Computed values

Calculations on PtAgC in P-3 with r²SCAN yield a calculated density of 13.62 g cm⁻³, a formation energy with respect to competing phases of 204 meV atom⁻¹, a cohesive energy (E_coh) of 5.24 eV atom⁻¹ and a Fermi-level density of states of 0.29 per eV per atom.
Calculations on Nb₃Se₂ in I4/mmm, #139 with r2SCAN+rVV10 yield a calculated density of 7.42 g cm⁻³, a cohesive energy (E_coh) of 5.87 eV atom⁻¹ and a Fermi-level density of states of 0.373 per eV per atom.
Calculations on Hf₂GeN₄ in Imma, #74 with r²SCAN yield a calculated density of 9.47 g cm⁻³ and a cohesive energy (E_coh) of 6.36 eV atom⁻¹.
Calculations on Ni₃Fe₃Sb₄ in Pm, #6 with r2SCAN+rVV10 yield a calculated density of 8.42 g cm⁻³, a formation energy with respect to competing phases of 23 meV atom⁻¹, a cohesive energy (E_coh) of 4.22 eV atom⁻¹ and a Fermi-level density of states of 0.50 per eV per atom.
With r2SCAN+rVV10, we obtain for CuS₂ (copper disulfide) in P-42₁m, #113 a calculated density of 3.91 g cm⁻³, a formation energy with respect to competing phases of 59 meV atom⁻¹, a cohesive energy (E_coh) of 3.58 eV atom⁻¹ and a Fermi-level density of states of 0.62 per eV per atom. As measured, CuS2 (pyrite type, Pa-3) has a density of 4.24 g/cm³.
Calculations on GaCu in P4/mmm, #123 with r²SCAN yield a calculated density of 7.89 g cm⁻³, a cohesive energy (E_coh) of 3.44 eV atom⁻¹ and a Fermi-level density of states of 0.269 per eV per atom.
With r2SCAN+rVV10, we obtain for InBi₃Te₆ in P3m1, #156 a calculated density of 7.03 g cm⁻³, a formation energy with respect to competing phases of 15 meV atom⁻¹ and a cohesive energy (E_coh) of 2.82 eV atom⁻¹.
Calculations on NiTl₂GeO₅ in P2/m, #10 with r2SCAN+U yield a calculated density of 8.40 g cm⁻³, a formation energy with respect to competing phases of 329 meV atom⁻¹ and a Fermi-level density of states of 0.21 per eV per atom.